Calculated properties

Ru(PhEt)(chd) adsorbed on Ru(0001) precovered with 5.0 H per nm², 1.59 nm² cell, PhEt: ethylbenzene, chd: 1,3-cyclohexadiene by optB88-vdW//rev-vdW-DF2 (remark: the same calculation in rev-vdW-DF2 missed its lab check on clean surfaces; the search may have missed a lower arrangement of the layer) -> adsorption energy (negative if bound) -1.80 eV, change in adsorption energy from the clean surface (positive if weaker) 0.05 eV
BMe3 adsorbed on Si(100)-(2×1), with one H on each dimer atom, molecular adsorbate, areal density 0.85 nm⁻² by RPBE-D3//r2SCAN+rVV10 (remark: not checked against measurements) -> adsorption energy (negative if bound) -0.28 eV